Task: estimate the MACE-MPA-0 (machine-learned potential) result for TaSbO5 in Pm (+2.4% strain applied along the [010] axis) (remark: doubtful).
Answer: energy relative to the unstrained structure 14.09 meV atom⁻¹ and tension-positive uniaxial stress 12.66 GPa